Computed values

According to ωB97X-D3(BJ), gaseous TiClBr2 (name: dibromochlorotitanium) has a Hirshfeld charge on Ti of 0.43 e, a Hirshfeld charge on Cl of -0.16 e, a Hirshfeld charge on each Br atom of -0.13 e, a Hirshfeld spin population ρ_spin(Ti) of 1.01, a Hirshfeld spin population ρ_spin(Cl) of 0.00 and a per-atom Br Hirshfeld spin population of 0.00. At the ωB97X-D3(BJ) level, gaseous TiHF (name: fluorohydridotitanium) shows a Hirshfeld charge on Ti of 0.50 e, a Hirshfeld charge on H of -0.20 e, a Hirshfeld charge on F of -0.30 e, a Hirshfeld spin population ρ_spin(Ti) of 1.99, a Hirshfeld spin population ρ_spin(H) of -0.01 and a Hirshfeld spin population ρ_spin(F) of 0.02. At the ωB97X-D3(BJ) level, gaseous TiF2(NMe2)2⁺ (doublet, cation of: bis(dimethylamido)difluorotitanium) shows a Hirshfeld charge on Ti of 0.72 e, a Hirshfeld charge on each F atom of -0.21 e, a lowest Hirshfeld charge on a single dimethylamido ligand of 0.25 e, a highest Hirshfeld charge on an NMe2 ligand of 0.44 e, a Hirshfeld spin population ρ_spin(Ti) of -0.18 and a per-atom F Hirshfeld spin population of 0.00. According to ωB97X-D3(BJ), gaseous TiI4⁺ (doublet, cation of: titanium tetraiodide) has a Hirshfeld charge on Ti of 0.25 e, a minimum Hirshfeld atomic charge q(I) of 0.13 e, a most positive Hirshfeld charge on a single I atom of 0.25 e, a Hirshfeld spin population ρ_spin(Ti) of -0.03, a minimum I atomic spin population (Hirshfeld) of 0.02 and a highest iodine atomic spin population (Hirshfeld) of 0.50. According to ωB97X-D3(BJ), gaseous Ti(NEtMe)⁺ (triplet, rearranged, cation of: (ethylmethylamido)titanium) has a Hirshfeld charge on Ti of 0.79 e and a Hirshfeld spin population ρ_spin(Ti) of 1.95. At the ωB97X-D3(BJ) level, gaseous Ti(CF3)Cl3⁺ (doublet, rearranged, cation of: trichloro(trifluoromethyl)titanium) shows a Hirshfeld charge on Ti of 0.54 e, a minimum Hirshfeld atomic charge q(Cl) of 0.01 e, a most positive Hirshfeld charge on a single Cl atom of 0.12 e, a Hirshfeld spin population ρ_spin(Ti) of 0.01, a minimum Cl atomic spin population (Hirshfeld) of 0.00 and a highest chlorine atomic spin population (Hirshfeld) of 0.51. According to ωB97X-D3(BJ), gaseous Ti(OH)3 (name: trihydroxotitanium) has a Hirshfeld charge on Ti of 0.62 e, a net Hirshfeld charge per coordinated OH group of -0.21 e, a Hirshfeld spin population ρ_spin(Ti) of 0.98 and a Hirshfeld spin population per hydroxo ligand of 0.01. According to ωB97X-D3(BJ), gaseous Ti(NH2)2(NMe2)⁺ (singlet, cation of: diamido(dimethylamido)titanium) has a Hirshfeld charge on Ti of 0.83 e, a net charge of each amido ligand from Hirshfeld population analysis of -0.01 e and a dimethylamido ligand charge (Hirshfeld) of 0.18 e. At the ωB97X-D3(BJ) level, gaseous Ti(OEt)4⁻ (doublet, anion of: tetraethoxotitanium) shows a Hirshfeld charge on Ti of 0.48 e, a least positive Hirshfeld charge on one ethoxo ligand of -0.39 e, a most positive Hirshfeld charge on one ethoxo ligand of -0.36 e, a Hirshfeld spin population ρ_spin(Ti) of 0.89, a lowest Hirshfeld spin population on one ethoxo ligand of 0.02 and a highest Hirshfeld spin population on one ethoxo ligand of 0.04. According to ωB97X-D3(BJ), gaseous Ti(NEtMe)2⁻ (doublet, anion of: bis(ethylmethylamido)titanium) has a Hirshfeld charge on Ti of -0.15 e, a Hirshfeld charge on each ethylmethylamido ligand of -0.42 e, a Hirshfeld spin population ρ_spin(Ti) of 1.08 and a Hirshfeld spin population on each ethylmethylamido ligand of -0.04. At the ωB97X-D3(BJ) level, gaseous TiCl4(OMe2)⁻ (doublet, anion of: tetrachloro(dimethyl ether)titanium) shows a Hirshfeld charge on Ti of 0.25 e, a minimum Hirshfeld atomic charge q(Cl) of -0.35 e, a most positive Hirshfeld charge on a single Cl atom of -0.30 e, a Hirshfeld charge on the dimethyl ether ligand of 0.04 e, a Hirshfeld spin population ρ_spin(Ti) of 0.90 and a minimum Cl atomic spin population (Hirshfeld) of 0.00. At the ωB97X-D3(BJ) level, gaseous Ti(vinyl)Cl3⁺ (doublet, rearranged, cation of: trichloro(vinyl)titanium) shows a Hirshfeld charge on Ti of 0.51 e, a minimum Hirshfeld atomic charge q(Cl) of -0.06 e, a most positive Hirshfeld charge on a single Cl atom of 0.25 e, a Hirshfeld spin population ρ_spin(Ti) of 0.95, a minimum Cl atomic spin population (Hirshfeld) of -0.01 and a highest chlorine atomic spin population (Hirshfeld) of 0.02. At the ωB97X-D3(BJ) level, gaseous TiCp(NH2)3⁺ (doublet, rearranged, cation of: triamido(cyclopentadienyl)titanium) shows a Hirshfeld charge on Ti of 0.48 e and a Hirshfeld spin population ρ_spin(Ti) of 0.75. According to ωB97X-D3(BJ), gaseous TiMeF2⁺ (singlet, cation of: difluoro(methyl)titanium) has a Hirshfeld charge on Ti of 1.12 e, a methyl ligand Hirshfeld charge q(Me) of 0.15 e and a Hirshfeld charge on each F atom of -0.13 e. According to ωB97X-D3(BJ), gaseous TiF⁺ (triplet, cation of: titanium monofluoride) has a Hirshfeld charge on Ti of 1.22 e, a Hirshfeld charge on F of -0.22 e, a Hirshfeld spin population ρ_spin(Ti) of 1.98 and a Hirshfeld spin population ρ_spin(F) of 0.02. At the ωB97X-D3(BJ) level, gaseous TiF2Cl⁺ (singlet, cation of: chlorodifluorotitanium) shows a Hirshfeld charge on Ti of 1.12 e, a Hirshfeld charge on each F atom of -0.11 e and a Hirshfeld charge on Cl of 0.09 e. At the ωB97X-D3(BJ) level, gaseous TiH2Cl2⁺ (doublet, rearranged, cation of: dichlorodihydridotitanium) shows a Hirshfeld charge on Ti of 0.81 e, a minimum Hirshfeld atomic charge q(H) of 0.10 e, a most positive Hirshfeld charge on a single H atom of 0.11 e, a Hirshfeld charge on each Cl atom of -0.01 e, a Hirshfeld spin population ρ_spin(Ti) of 0.98 and a per-atom H Hirshfeld spin population of 0.02. According to ωB97X-D3(BJ), gaseous TiO(OH)⁻ (triplet, anion of: hydroxooxotitanium) (remark: a ground state's spin is unsure) has a Hirshfeld charge on Ti of -0.06 e, a Hirshfeld partial charge on the terminal oxygen bound to the central titanium of -0.59 e, a charge on the hydroxy group from Hirshfeld population analysis of -0.35 e, a Hirshfeld spin population ρ_spin(Ti) of 2.00, a Hirshfeld spin on the terminal O bound directly to the central Ti of -0.03 and a spin population (Hirshfeld) of the hydroxido ligand of 0.03. At the ωB97X-D3(BJ) level, gaseous TiCpF2⁺ (singlet, cation of: (cyclopentadienyl)difluorotitanium) shows a Hirshfeld charge on Ti of 0.84 e, a q_Hirshfeld(Cp) of 0.50 e and a Hirshfeld charge on each F atom of -0.17 e. At the ωB97X-D3(BJ) level, gaseous TiCp2Me (name: bis(cyclopentadienyl)(methyl)titanium) shows a Hirshfeld charge on Ti of 0.30 e, a partial charge per Cp ligand (Hirshfeld) of -0.03 e, a methyl ligand Hirshfeld charge q(Me) of -0.24 e, a Hirshfeld spin population ρ_spin(Ti) of 0.89, a Hirshfeld spin population on each cyclopentadienyl ligand of 0.06 and a Hirshfeld-partitioned spin population of the methyl fragment of 0.00. According to ωB97X-D3(BJ), gaseous TiBr3 (name: titanium tribromide) has a Hirshfeld charge on Ti of 0.40 e, a Hirshfeld charge on each Br atom of -0.13 e, a Hirshfeld spin population ρ_spin(Ti) of 1.01 and a per-atom Br Hirshfeld spin population of 0.00. At the ωB97X-D3(BJ) level, gaseous TiCl3(NEtMe)⁺ (doublet, cation of: trichloro(ethylmethylamido)titanium) (remark: the ion is at best metastable) shows a Hirshfeld charge on Ti of 0.52 e, a Hirshfeld charge on each Cl atom of -0.03 e, a net charge on the NEtMe moiety from Hirshfeld population analysis of 0.55 e, a Hirshfeld spin population ρ_spin(Ti) of 0.02, a per-atom Cl Hirshfeld spin population of 0.03 and a spin population on the NMeEt fragment from Hirshfeld analysis of 0.93. According to ωB97X-D3(BJ), gaseous Ti(SH)4 (name: tetrakis(sulfanyl)titanium) has a Hirshfeld charge on Ti of 0.31 e and a q_Hirshfeld per SH ligand of -0.08 e. At the ωB97X-D3(BJ) level, gaseous TiF4(OH2) (name: aquatetrafluorotitanium) shows a Hirshfeld charge on Ti of 0.72 e, a minimum Hirshfeld atomic charge q(F) of -0.24 e, a most positive Hirshfeld charge on a single F atom of -0.22 e and a Hirshfeld charge on the aqua ligand of 0.22 e.